First-principles data

a-Ga-Zn-O (cation ratio Ga:Zn = 1:1), Zn atom (bonded to 4 O; 3.89 Å from the defect) at an O vacancy holding one H (charge -1; as H on metal; the missing O was bonded to 2 Ga and 1 Zn; nearest metals Ga at 1.2 Å, Ga at 1.8 Å, Zn at 2.1 Å, Ga at 3.4 Å and Ga at 3.7 Å) / r2SCAN (remark: such values missed their lab check; a learned potential made the glass; metals trap two of the electrons) / ⁶⁷Zn NQCC (C_Q) 25.5 MHz / asymmetry parameter of the nuclear quadrupole interaction 0.59
a-In-Zn-O (cation ratio In:Zn = 1:5), Zn atom (neighbours O at 1.94, 1.95, 1.99 and 2.04 Å; nearest metal Zn at 2.76 Å; 2.49 Å from the defect) at interstitial H (charge +1; as a hydroxyl; nearest metals Zn at 2.2 Å, Zn at 2.4 Å, Zn at 2.5 Å, Zn at 2.6 Å and Zn at 3.0 Å) / HSE06 on r²SCAN geometries (remark: such values missed their lab check; a learned potential made the glass; includes a lasting rearrangement of the glass) / ⁶⁷Zn NQCC (C_Q) 21.8 MHz / asymmetry parameter of the nuclear quadrupole interaction 0.65